Formula & Space group & Functional & Result \\
\hline
Ca3YSc3Te8 & R-3m & r²SCAN+rVV10 & barycentre of the filled part of the Te 5p band referenced to the Fermi energy -3.74 eV \\
Sn$_4$SbAsSe$_2$ & P2/m & r²SCAN+rVV10 & barycentre of the filled part of the Sb 5p band referenced to the Fermi energy -3.10 eV; As 4s electron count per atom (filled states) 1.7; barycentre of the filled part of the As 4s band referenced to the Fermi energy -10.74 eV; As 4p electron count per atom (filled states) 3.7; barycentre of the filled part of the As 4p band referenced to the Fermi energy -2.99 eV; Se 4p electron count per atom (filled states) 4.4 \\
Y6SnAs2Te3 & C2/m & r²SCAN+rVV10 & barycentre of the filled part of the Te 5p band referenced to the Fermi energy -4.11 eV \\
Ag$_2$BiCl$_6$ & P4$_2$/mnm & r²SCAN+rVV10 & barycentre of the filled part of the Cl 3p band referenced to the Fermi energy -2.63 eV \\
La$_4$Sb$_3$Te & P2/c & r²SCAN+rVV10 & barycentre of the filled part of the Sb 5p band referenced to the Fermi energy -2.27 eV; Te 5s electron count per atom (filled states) 1.6; barycentre of the filled part of the Te 5s band referenced to the Fermi energy -11.94 eV; Te 5p electron count per atom (filled states) 4.5; barycentre of the filled part of the Te 5p band referenced to the Fermi energy -3.69 eV \\
Rb4CrNp3S8 & R-3m & r²SCAN+rVV10 & barycentre of the filled part of the Np 5f band referenced to the Fermi energy -0.90 eV; S 3p electron count per atom (filled states) 4.8; barycentre of the filled part of the S 3p band referenced to the Fermi energy -3.37 eV \\
Ga$_2$BiAs & I-42d & r²SCAN+rVV10 & barycentre of the filled part of the Bi 6p band referenced to the Fermi energy -2.72 eV; As 4s electron count per atom (filled states) 1.5; barycentre of the filled part of the As 4s band referenced to the Fermi energy -11.45 eV; As 4p electron count per atom (filled states) 3.6; barycentre of the filled part of the As 4p band referenced to the Fermi energy -3.61 eV \\
Sb$_2$Po$_2$S & R-3m & r²SCAN+rVV10 & barycentre of the filled part of the S 3p band referenced to the Fermi energy -3.33 eV \\
U$_2$TiS$_5$ & Pnma & r2SCAN & barycentre of the filled part of the S 3p band referenced to the Fermi energy -3.99 eV \\
Ag5BiSe5 & C2/m & r2SCAN & barycentre of the filled part of the Se 4p band referenced to the Fermi energy -3.01 eV \\
Y$_4$AsS$_3$ & Pm-3m & r2SCAN & barycentre of the filled part of the S 3p band referenced to the Fermi energy -5.46 eV \\
BaLaI4 & C2/c & r²SCAN+rVV10 & barycentre of the filled part of the I 5p band referenced to the Fermi energy -5.05 eV \\
Cs$_2$AgU$_3$S$_8$ & Cm & r²SCAN+rVV10 & barycentre of the filled part of the U 5f band referenced to the Fermi energy -1.20 eV; S 3p electron count per atom (filled states) 4.5; barycentre of the filled part of the S 3p band referenced to the Fermi energy -2.90 eV \\
Sn$_3$AsTe$_2$ & I4/mmm & r²SCAN+rVV10 & barycentre of the filled part of the As 4p band referenced to the Fermi energy -2.78 eV; Te 5s electron count per atom (filled states) 1.8; barycentre of the filled part of the Te 5s band referenced to the Fermi energy -11.49 eV; Te 5p electron count per atom (filled states) 4.2; barycentre of the filled part of the Te 5p band referenced to the Fermi energy -3.11 eV \\
Cs3Sc2ThTe6 & C2/m & r²SCAN+rVV10 & barycentre of the filled part of the Th 5f band referenced to the Fermi energy -2.69 eV; Te 5s electron count per atom (filled states) 1.8; barycentre of the filled part of the Te 5s band referenced to the Fermi energy -11.90 eV; Te 5p electron count per atom (filled states) 4.8; barycentre of the filled part of the Te 5p band referenced to the Fermi energy -3.40 eV \\
HfNb$_3$C$_2$As$_2$ & P3m1 & r2SCAN & barycentre of the filled part of the As 4s band referenced to the Fermi energy -11.87 eV; As 4p electron count per atom (filled states) 3.6; barycentre of the filled part of the As 4p band referenced to the Fermi energy -3.92 eV \\